junction between CdSe1−xTex (x = 0.3125) and HgxCd1−xSe (x = 0.1875), strained to GaSb (001) / HSE06 + SOC / band offset CBM(Hg0.1875Cd0.8125Se) − CBM(CdSe0.6875Te0.3125) -0.373 eV / band offset VBM(CdSe0.6875Te0.3125) − VBM(Hg0.1875Cd0.8125Se) 0.320 eV / computed E_g(CdSe0.6875Te0.3125) 1.088 eV / computed E_g(Hg0.1875Cd0.8125Se) 1.035 eV
junction between In0.375Al0.375Ga0.25P and In0.25Ga0.75As0.1875P0.8125, strained to GaAs (001) / HSE06 + SOC / band offset CBM(In0.25Ga0.75As0.1875P0.8125) − CBM(In0.375Al0.375Ga0.25P) 0.031 eV / band offset VBM(In0.375Al0.375Ga0.25P) − VBM(In0.25Ga0.75As0.1875P0.8125) -0.313 eV / computed E_g(In0.375Al0.375Ga0.25P) 2.108 eV / computed E_g(In0.25Ga0.75As0.1875P0.8125) 1.826 eV
junction between AlxGa1−xSb (x = 0.4375) and In0.875Al0.125As0.875Sb0.125, strained to InAs (001) / HSE06 + SOC / band offset CBM(In0.875Al0.125As0.875Sb0.125) − CBM(Al0.4375Ga0.5625Sb) -1.111 eV / band offset VBM(Al0.4375Ga0.5625Sb) − VBM(In0.875Al0.125As0.875Sb0.125) 0.376 eV / computed E_g(Al0.4375Ga0.5625Sb) 1.113 eV / computed E_g(In0.875Al0.125As0.875Sb0.125) 0.378 eV
junction between indium arsenide and AlxGa1−xSb (x = 0.5625), strained to InAs (001) / HSE06 + SOC / band offset CBM(Al0.5625Ga0.4375Sb) − CBM(InAs) 1.319 eV / band offset VBM(InAs) − VBM(Al0.5625Ga0.4375Sb) -0.395 eV / computed E_g(InAs) 0.300 eV / computed E_g(Al0.5625Ga0.4375Sb) 1.224 eV
junction between GaP1−xSbx (x = 0.5) and InAs1−xPx (x = 0.5), strained to InP (110) / HSE06 + SOC / band offset CBM(InAs0.5P0.5) − CBM(GaP0.5Sb0.5) -0.458 eV / band offset VBM(GaP0.5Sb0.5) − VBM(InAs0.5P0.5) 0.381 eV / computed E_g(GaP0.5Sb0.5) 0.937 eV / computed E_g(InAs0.5P0.5) 0.860 eV
junction between ZnSe1−xTex (x = 0.9375) and Zn0.625Mg0.375Se0.25Te0.75, strained to ZnSe0.0625Te0.9375 (110) / HSE06 + SOC / band offset CBM(Zn0.625Mg0.375Se0.25Te0.75) − CBM(ZnSe0.0625Te0.9375) -0.131 eV / band offset VBM(ZnSe0.0625Te0.9375) − VBM(Zn0.625Mg0.375Se0.25Te0.75) 0.350 eV / computed E_g(ZnSe0.0625Te0.9375) 1.922 eV / computed E_g(Zn0.625Mg0.375Se0.25Te0.75) 2.141 eV
junction between AlAs1−xSbx (x = 0.3125) and indium phosphide, strained to InP (001) / HSE06 + SOC / band offset CBM(InP) − CBM(AlAs0.6875Sb0.3125) -0.499 eV / band offset VBM(AlAs0.6875Sb0.3125) − VBM(InP) 0.361 eV / computed E_g(AlAs0.6875Sb0.3125) 1.523 eV / computed E_g(InP) 1.384 eV
junction between SrxPb1−xSnO3 (x = 0.5) and BaxSr1−xZrO3 (x = 0.5), strained to Ba0.5Sr0.5ZrO3 (001) / a dielectric-dependent hybrid + SOC (remark: this method failed a lab check: barrier for electrons) / band offset CBM(Ba0.5Sr0.5ZrO3) − CBM(Sr0.5Pb0.5SnO3) 1.662 eV
junction between AlxGa1−xAs (x = 0.875) and germanium, strained to Ge (110) / HSE06 + SOC (remark: this method failed a lab check: barrier for electrons) / band offset CBM(Ge) − CBM(Al0.875Ga0.125As) -0.075 eV
junction between β-(AlxGa1−x)2O3 (x = 0.125) and β-(AlxGa1−x)2O3 (x = 0.625), strained to β-Al1.5Ga0.5O3 (010) / a dielectric-dependent hybrid + SOC / band offset CBM(β-Al1.25Ga0.75O3) − CBM(β-Al0.25Ga1.75O3) 1.148 eV / computed E_g(β-Al0.25Ga1.75O3) 5.528 eV / computed E_g(β-Al1.25Ga0.75O3) 6.810 eV
junction between AlAs1−xPx (x = 0.125) and AlxGa1−xAs (x = 0.6875), strained to GaAs (001) / HSE06 + SOC / band offset CBM(Al0.6875Ga0.3125As) − CBM(AlAs0.875P0.125) 0.219 eV / band offset VBM(AlAs0.875P0.125) − VBM(Al0.6875Ga0.3125As) -0.238 eV / computed E_g(AlAs0.875P0.125) 1.974 eV / computed E_g(Al0.6875Ga0.3125As) 1.954 eV
junction between potassium niobate and KNbxSb1−xO3 (x = 0.5), strained to NaNbO3 (001) / a dielectric-dependent hybrid + SOC (remark: this method failed a lab check: barrier for electrons) / band offset CBM(KNb0.5Sb0.5O3) − CBM(KNbO3) 1.512 eV
In0.1875Al0.8125Sb/AlAs0.1875Sb0.8125 on InAs(001) / HSE06 + SOC / band offset CBM(AlAs0.1875Sb0.8125) − CBM(In0.1875Al0.8125Sb) -0.064 eV / band offset VBM(In0.1875Al0.8125Sb) − VBM(AlAs0.1875Sb0.8125) 0.265 eV / computed E_g(In0.1875Al0.8125Sb) 1.271 eV / computed E_g(AlAs0.1875Sb0.8125) 1.472 eV
junction between InxGa1−xAs (x = 0.6875) and In0.25Al0.75As0.6875Sb0.3125, strained to InP (001) / HSE06 + SOC / band offset CBM(In0.25Al0.75As0.6875Sb0.3125) − CBM(In0.6875Ga0.3125As) 1.040 eV / band offset VBM(In0.6875Ga0.3125As) − VBM(In0.25Al0.75As0.6875Sb0.3125) 0.052 eV / computed E_g(In0.6875Ga0.3125As) 0.477 eV / computed E_g(In0.25Al0.75As0.6875Sb0.3125) 1.570 eV
junction between In0.6875Ga0.3125As0.375P0.625 and indium phosphide, strained to InP (001) / HSE06 + SOC / band offset CBM(InP) − CBM(In0.6875Ga0.3125As0.375P0.625) 0.119 eV / band offset VBM(In0.6875Ga0.3125As0.375P0.625) − VBM(InP) 0.229 eV / computed E_g(In0.6875Ga0.3125As0.375P0.625) 1.037 eV / computed E_g(InP) 1.384 eV
junction between gallium antimonide and In0.0625Al0.0625Ga0.875Sb, strained to GaSb (110) / HSE06 + SOC / band offset CBM(In0.0625Al0.0625Ga0.875Sb) − CBM(GaSb) 0.006 eV / band offset VBM(GaSb) − VBM(In0.0625Al0.0625Ga0.875Sb) -0.006 eV / computed E_g(GaSb) 0.593 eV / computed E_g(In0.0625Al0.0625Ga0.875Sb) 0.593 eV
junction between AlxGa1−xAs (x = 0.8125) and InxGa1−xAs (x = 0.0625), strained to Al0.75Ga0.25As (001) / HSE06 + SOC / band offset CBM(In0.0625Ga0.9375As) − CBM(Al0.8125Ga0.1875As) -0.300 eV / band offset VBM(Al0.8125Ga0.1875As) − VBM(In0.0625Ga0.9375As) -0.500 eV / computed E_g(Al0.8125Ga0.1875As) 1.983 eV / computed E_g(In0.0625Ga0.9375As) 1.183 eV
junction between AlAs0.625P0.1875Sb0.1875 and germanium, strained to Ge (110) / HSE06 + SOC (remark: this method failed a lab check: barrier for electrons) / band offset CBM(Ge) − CBM(AlAs0.625P0.1875Sb0.1875) 0.116 eV
junction between Al0.3125Ga0.6875As0.75P0.25 and In0.5Al0.5As0.1875P0.8125, strained to GaAs (001) / HSE06 + SOC / band offset CBM(In0.5Al0.5As0.1875P0.8125) − CBM(Al0.3125Ga0.6875As0.75P0.25) -0.116 eV / band offset VBM(Al0.3125Ga0.6875As0.75P0.25) − VBM(In0.5Al0.5As0.1875P0.8125) 0.362 eV / computed E_g(Al0.3125Ga0.6875As0.75P0.25) 1.880 eV / computed E_g(In0.5Al0.5As0.1875P0.8125) 2.126 eV
junction between In0.4375Ga0.5625As0.5625P0.4375 and AlxGa1−xAs (x = 0.4375), strained to AlP0.6875Sb0.3125 (001) / HSE06 + SOC / band offset CBM(Al0.4375Ga0.5625As) − CBM(In0.4375Ga0.5625As0.5625P0.4375) 0.465 eV / band offset VBM(In0.4375Ga0.5625As0.5625P0.4375) − VBM(Al0.4375Ga0.5625As) 0.119 eV / computed E_g(In0.4375Ga0.5625As0.5625P0.4375) 1.264 eV / computed E_g(Al0.4375Ga0.5625As) 1.848 eV
junction between AlAs1−xPx (x = 0.1875) and germanium, strained to GaAs (110) / HSE06 + SOC (remark: this method failed a lab check: barrier for electrons) / band offset CBM(Ge) − CBM(AlAs0.8125P0.1875) 0.063 eV
junction between Zn0.5Cd0.5Se0.125Te0.875 and InAs0.75P0.1875Sb0.0625, strained to InP0.5625Sb0.4375 (110) / HSE06 + SOC (remark: this method failed a lab check: barrier for electrons) / band offset CBM(InAs0.75P0.1875Sb0.0625) − CBM(Zn0.5Cd0.5Se0.125Te0.875) -1.114 eV
junction between ZnxCd1−xTe (x = 0.5) and cadmium selenide, strained to Zn0.5Cd0.5Te (001) / HSE06 + SOC / band offset CBM(CdSe) − CBM(Zn0.5Cd0.5Te) -0.915 eV / band offset VBM(Zn0.5Cd0.5Te) − VBM(CdSe) 0.608 eV / computed E_g(Zn0.5Cd0.5Te) 1.555 eV / computed E_g(CdSe) 1.248 eV
junction between BiLuO3 and BaxSr1−xHfO3 (x = 0.5), strained to Ba0.5Sr0.5HfO3 (001) / a dielectric-dependent hybrid + SOC (remark: this method failed a lab check: barrier for electrons) / band offset CBM(Ba0.5Sr0.5HfO3) − CBM(BiLuO3) 1.249 eV